Formula	Space group	Functional	Result
Sr3Au4Si4	Immm	DFT (r2SCAN)	average Bader charge of Sr 1.43 e; average Bader charge of Au -1.08 e; average Bader charge of Si 0.01 e
AlGe3La2Pd4	P-4m2	DFT (r2SCAN)	average Bader charge of La 1.60 e; average Bader charge of Pd -1.06 e; average Bader charge of Al 1.47 e; average Bader charge of Ge -0.14 e